Task: estimate the DFT (r2SCAN) result for Zr5FeSb3 (P63/mcm).
Answer: mass per unit volume 7.76 g/cm³, atomization energy per atom 5.22 eV atom⁻¹ and density of states at the Fermi energy 0.56 per eV per atom

Task: estimate the r2SCAN+U result for Fe3SbAs2O12 (P21/c).
Answer: mass per unit volume 5.68 g/cm³ and energy above the lowest-energy combination of other phases 28 meV atom⁻¹

Q: What does DFT (r2SCAN) give for tetragonal Zr₄MoC₅ (I4/m, tetragonal)?
A: The mass per unit volume is 6.97 g/cm³, the energy above the lowest-energy combination of other phases is 63 meV atom⁻¹, the atomization energy per atom is 7.42 eV atom⁻¹ and the density of states at the Fermi energy is 0.34 per eV per atom.

Task: estimate the DFT (r2SCAN) result for monoclinic K₅IO₆ (Cm, monoclinic).
Answer: mass per unit volume 3.38 g/cm³, energy above the lowest-energy combination of other phases -102 meV atom⁻¹ and atomization energy per atom 3.25 eV atom⁻¹

Task: estimate the DFT (r2SCAN) result for KCrTe (P4/nmm).
Answer: mass per unit volume 4.10 g/cm³, energy above the lowest-energy combination of other phases 133 meV atom⁻¹ and atomization energy per atom 2.84 eV atom⁻¹

Task: estimate the DFT (r2SCAN) result for tetragonal TlCu₂InTe₄ (I-4, tetragonal).
Answer: mass per unit volume 6.43 g/cm³, energy above the lowest-energy combination of other phases 16 meV atom⁻¹, atomization energy per atom 2.94 eV atom⁻¹ and density of states at the Fermi energy 0.025 per eV per atom

Q: What does DFT (r2SCAN) give for orthorhombic Cr₃C (Pnma, orthorhombic)?
A: The mass per unit volume is 7.16 g/cm³, the energy above the lowest-energy combination of other phases is 113 meV atom⁻¹, the atomization energy per atom is 4.41 eV atom⁻¹ and the density of states at the Fermi energy is 0.60 per eV per atom.

Task: estimate the DFT (r2SCAN) result for ReGaSi (I4mm).
Answer: mass per unit volume 11.54 g/cm³, energy above the lowest-energy combination of other phases 7 meV atom⁻¹ and atomization energy per atom 5.29 eV atom⁻¹

Q: What does DFT (r2SCAN) give for Mg2Ir2BeB (P3212)?
A: The mass per unit volume is 9.44 g/cm³, the atomization energy per atom is 5.07 eV atom⁻¹ and the density of states at the Fermi energy is 0.44 per eV per atom.

Task: estimate the DFT (r2SCAN) result for monoclinic Ba₂RhIr₂B₂ (C2/m, monoclinic).
Answer: mass per unit volume 10.31 g/cm³, atomization energy per atom 5.53 eV atom⁻¹ and density of states at the Fermi energy 0.47 per eV per atom

Task: estimate the r2SCAN+rVV10 result for monoclinic CrPS₃ (C2/m, monoclinic).
Answer: mass per unit volume 2.99 g/cm³, energy above the lowest-energy combination of other phases 91 meV atom⁻¹ and atomization energy per atom 3.88 eV atom⁻¹

Q: What does r2SCAN+D4 give for P3O4F5 (Cm)?
A: The mass per unit volume is 2.20 g/cm³ and the energy above the lowest-energy combination of other phases is 43 meV atom⁻¹.

Q: What does DFT (r2SCAN) give for trigonal BaOs₂O₆ (P-31m, trigonal) (spin-unpolarized)?
A: The mass per unit volume is 7.49 g/cm³, the atomization energy per atom is 5.52 eV atom⁻¹ and the density of states at the Fermi energy is 0.366 per eV per atom.

Task: estimate the DFT (PBE) result for tetragonal LuIr₂Ge (I4₁/amd, tetragonal).
Answer: mass per unit volume 14.11 g/cm³, energy above the lowest-energy combination of other phases 92 meV atom⁻¹, atomization energy per atom 6.34 eV atom⁻¹ and density of states at the Fermi energy 0.48 per eV per atom

Q: What does DFT (r2SCAN) give for orthorhombic GdRhC₂ (Amm2, orthorhombic)?
A: The mass per unit volume is 8.64 g/cm³, the atomization energy per atom is 6.57 eV atom⁻¹ and the density of states at the Fermi energy is 0.17 per eV per atom.

Q: What does DFT (r2SCAN) give for Pt2Mo-type MoNi₂?
A: The mass per unit volume is 9.83 g/cm³, the energy above the lowest-energy combination of other phases is 6 meV atom⁻¹, the atomization energy per atom is 5.02 eV atom⁻¹ and the density of states at the Fermi energy is 0.69 per eV per atom.